DFT-r2SCAN predicts that K at an interstitial site in zinc-blende ZnS (#216) has a Bader charge of the K atom in charge state +1 of 0.66 e. DFT-r2SCAN predicts that interstitial K in cubic SrTiO3 (Pm-3m) has a Bader charge of the K atom in charge state +1 of 0.71 e. DFT-r2SCAN gives a K-for-B substitution in cubic boron arsenide (#216) a Bader charge of the K atom in charge state 0 of 0.58 e, a Bader charge of the K atom in charge state -1 of 0.59 e and a Bader charge of the K atom in charge state -2 of 0.60 e. DFT-r2SCAN predicts that a K-for-Ga substitution in Ga7AlAs8 (#216) (site 24g of an ordered alloy, 4 As neighbours, ⟨d⟩ = 2.46 Å) (remark: this charge state isn't settled) has a Bader charge of the K atom in charge state 0 of 0.72 e.